Computed values

According to r2SCAN, a (001)-oriented LaFeAl4 surface (Pmma, no. 51) (film 6.9 angstroms in thickness) has a surface energy of 1.03 J/m2.
According to PBEsol, CeSI (Pbca, no. 61) has a net magnetic moment of 0.33 μB/atom.